Computed values

We ran r2SCAN+U on tetragonal AlVMoO₆ (#102) and found that its vibrational free energy at 50 K is 77 meV/atom, its vibrational free energy at 100 K is 76 meV/atom, its vibrational free energy at 200 K is 71 meV/atom, its vibrational free energy at 298 K is 58 meV/atom, its vibrational free energy at 600 K is -13 meV/atom and its vibrational free energy at 1000 K is -161 meV/atom.
When orthorhombic K₂BiF₅ (#62) is calculated with DFT-r2SCAN, the vibrational free energy at 50 K is 34 meV/atom, the vibrational free energy at 100 K is 30 meV/atom, the vibrational free energy at 200 K is 11 meV/atom, the vibrational free energy at 298 K is -18 meV/atom, the vibrational free energy at 600 K is -150 meV/atom and the vibrational free energy at 1000 K is -384 meV/atom.
We ran DFT-r2SCAN on trigonal Na₂SO₃ (#147) and found that its vibrational free energy at 50 K is 67 meV/atom, its vibrational free energy at 100 K is 64 meV/atom, its vibrational free energy at 200 K is 52 meV/atom, its vibrational free energy at 298 K is 31 meV/atom, its vibrational free energy at 600 K is -68 meV/atom and its vibrational free energy at 1000 K is -254 meV/atom.
When monoclinic NaCoPO₄ (#14) is calculated with r2SCAN+U, the vibrational free energy at 50 K is 81 meV/atom, the vibrational free energy at 100 K is 79 meV/atom, the vibrational free energy at 200 K is 69 meV/atom, the vibrational free energy at 298 K is 52 meV/atom, the vibrational free energy at 600 K is -34 meV/atom and the vibrational free energy at 1000 K is -199 meV/atom.
When cubic Mg₆SnO₈ (#225) is calculated with DFT-r2SCAN, the vibrational free energy at 50 K is 71 meV/atom, the vibrational free energy at 100 K is 70 meV/atom, the vibrational free energy at 200 K is 65 meV/atom, the vibrational free energy at 298 K is 53 meV/atom, the vibrational free energy at 600 K is -20 meV/atom and the vibrational free energy at 1000 K is -173 meV/atom.
When monoclinic Fe₂V₂O₇ (#12) is calculated with r2SCAN+U, the vibrational free energy at 50 K is 68 meV/atom, the vibrational free energy at 100 K is 66 meV/atom, the vibrational free energy at 200 K is 55 meV/atom, the vibrational free energy at 298 K is 37 meV/atom, the vibrational free energy at 600 K is -54 meV/atom and the vibrational free energy at 1000 K is -229 meV/atom.
When rhombohedral Fe₂SiO₄ (#148) is calculated with r2SCAN+U, the vibrational free energy at 50 K is 76 meV/atom, the vibrational free energy at 100 K is 75 meV/atom, the vibrational free energy at 200 K is 68 meV/atom, the vibrational free energy at 298 K is 55 meV/atom, the vibrational free energy at 600 K is -21 meV/atom and the vibrational free energy at 1000 K is -176 meV/atom.
When monoclinic VO₃ (#12) is calculated with r2SCAN+rVV10, the vibrational free energy at 50 K is 77 meV/atom, the vibrational free energy at 100 K is 74 meV/atom, the vibrational free energy at 200 K is 63 meV/atom, the vibrational free energy at 298 K is 45 meV/atom, the vibrational free energy at 600 K is -46 meV/atom and the vibrational free energy at 1000 K is -219 meV/atom.
We ran DFT-r2SCAN on tetragonal Sc₄ZrN₄ (#87) and found that its vibrational free energy at 50 K is 65 meV/atom, its vibrational free energy at 100 K is 64 meV/atom, its vibrational free energy at 200 K is 58 meV/atom, its vibrational free energy at 298 K is 44 meV/atom, its vibrational free energy at 600 K is -36 meV/atom and its vibrational free energy at 1000 K is -197 meV/atom.
We ran DFT-r2SCAN on Cu2InGaS4 (I-4) and found that its vibrational free energy at 50 K is 37 meV/atom, its vibrational free energy at 100 K is 33 meV/atom, its vibrational free energy at 200 K is 16 meV/atom, its vibrational free energy at 298 K is -12 meV/atom, its vibrational free energy at 600 K is -138 meV/atom and its vibrational free energy at 1000 K is -365 meV/atom.
When hexagonal Mg₄IrPdSi₂ (#187) is calculated with DFT-r2SCAN, the vibrational free energy at 50 K is 42 meV/atom, the vibrational free energy at 100 K is 39 meV/atom, the vibrational free energy at 200 K is 26 meV/atom, the vibrational free energy at 298 K is 3 meV/atom, the vibrational free energy at 600 K is -110 meV/atom and the vibrational free energy at 1000 K is -317 meV/atom.
When tetragonal MgAl₂Te₄ (#82) is calculated with r2SCAN+rVV10, the vibrational free energy at 50 K is 30 meV/atom, the vibrational free energy at 100 K is 25 meV/atom, the vibrational free energy at 200 K is 2 meV/atom, the vibrational free energy at 298 K is -32 meV/atom, the vibrational free energy at 600 K is -177 meV/atom and the vibrational free energy at 1000 K is -429 meV/atom.
We ran r2SCAN+rVV10 on monoclinic Al(OH)₂I·2H₂O (#15) and found that its vibrational free energy at 50 K is 186 meV/atom, its vibrational free energy at 100 K is 184 meV/atom, its vibrational free energy at 200 K is 176 meV/atom, its vibrational free energy at 298 K is 163 meV/atom, its vibrational free energy at 600 K is 97 meV/atom and its vibrational free energy at 1000 K is -34 meV/atom.
When orthorhombic Mg(NH₃)₂Cl₂ (#74) is calculated with r2SCAN+rVV10, the vibrational free energy at 50 K is 200 meV/atom, the vibrational free energy at 100 K is 198 meV/atom, the vibrational free energy at 200 K is 189 meV/atom, the vibrational free energy at 298 K is 174 meV/atom, the vibrational free energy at 600 K is 103 meV/atom and the vibrational free energy at 1000 K is -32 meV/atom.
We ran DFT-r2SCAN on cubic Ba₄CaCu₃O₉ (#223) and found that its vibrational free energy at 50 K is 47 meV/atom, its vibrational free energy at 100 K is 44 meV/atom, its vibrational free energy at 200 K is 30 meV/atom, its vibrational free energy at 298 K is 6 meV/atom, its vibrational free energy at 600 K is -106 meV/atom and its vibrational free energy at 1000 K is -313 meV/atom.
We ran r2SCAN+U on triclinic Cr₂WF₈ (#2) and found that its vibrational free energy at 50 K is 50 meV/atom, its vibrational free energy at 100 K is 48 meV/atom, its vibrational free energy at 200 K is 35 meV/atom, its vibrational free energy at 298 K is 13 meV/atom, its vibrational free energy at 600 K is -94 meV/atom and its vibrational free energy at 1000 K is -292 meV/atom.
We ran DFT-r2SCAN on double perovskite LiNd₂IrO₆ and found that its vibrational free energy at 50 K is 61 meV/atom, its vibrational free energy at 100 K is 59 meV/atom, its vibrational free energy at 200 K is 49 meV/atom, its vibrational free energy at 298 K is 31 meV/atom, its vibrational free energy at 600 K is -61 meV/atom and its vibrational free energy at 1000 K is -239 meV/atom.
We ran r2SCAN+rVV10 on CuS2O6F2 (P-1) and found that its vibrational free energy at 50 K is 91 meV/atom, its vibrational free energy at 100 K is 89 meV/atom, its vibrational free energy at 200 K is 79 meV/atom, its vibrational free energy at 298 K is 62 meV/atom, its vibrational free energy at 600 K is -21 meV/atom and its vibrational free energy at 1000 K is -182 meV/atom.
We ran DFT-r2SCAN on tetragonal SrCu₂O₂ (#141) and found that its vibrational free energy at 50 K is 46 meV/atom, its vibrational free energy at 100 K is 42 meV/atom, its vibrational free energy at 200 K is 25 meV/atom, its vibrational free energy at 298 K is -2 meV/atom, its vibrational free energy at 600 K is -124 meV/atom and its vibrational free energy at 1000 K is -342 meV/atom.
When alpha-Hf(HPO₄)₂·H₂O is calculated with r2SCAN+rVV10, the vibrational free energy at 50 K is 145 meV/atom, the vibrational free energy at 100 K is 144 meV/atom, the vibrational free energy at 200 K is 137 meV/atom, the vibrational free energy at 298 K is 124 meV/atom, the vibrational free energy at 600 K is 58 meV/atom and the vibrational free energy at 1000 K is -76 meV/atom.
We ran DFT-r2SCAN on orthorhombic SrSi₆ (#63) and found that its vibrational free energy at 50 K is 47 meV/atom, its vibrational free energy at 100 K is 45 meV/atom, its vibrational free energy at 200 K is 32 meV/atom, its vibrational free energy at 298 K is 11 meV/atom, its vibrational free energy at 600 K is -96 meV/atom and its vibrational free energy at 1000 K is -295 meV/atom.
When orthorhombic CrAsO₄ (#74) is calculated with r2SCAN+U, the vibrational free energy at 50 K is 81 meV/atom, the vibrational free energy at 100 K is 80 meV/atom, the vibrational free energy at 200 K is 73 meV/atom, the vibrational free energy at 298 K is 60 meV/atom, the vibrational free energy at 600 K is -13 meV/atom and the vibrational free energy at 1000 K is -164 meV/atom.
When SrCaCuO3 (C2/m) is calculated with DFT-r2SCAN, the vibrational free energy at 50 K is 52 meV/atom, the vibrational free energy at 100 K is 51 meV/atom, the vibrational free energy at 200 K is 41 meV/atom, the vibrational free energy at 298 K is 22 meV/atom, the vibrational free energy at 600 K is -76 meV/atom and the vibrational free energy at 1000 K is -262 meV/atom.
We ran DFT-r2SCAN on monoclinic Cu₂WO₅ (#12) and found that its vibrational free energy at 50 K is 65 meV/atom, its vibrational free energy at 100 K is 62 meV/atom, its vibrational free energy at 200 K is 50 meV/atom, its vibrational free energy at 298 K is 30 meV/atom, its vibrational free energy at 600 K is -69 meV/atom and its vibrational free energy at 1000 K is -254 meV/atom.